DFT results

At the r2SCAN+rVV10 level, triclinic AsCuLiP3 (P-1, #2) shows an E_f of -0.3 eV per atom.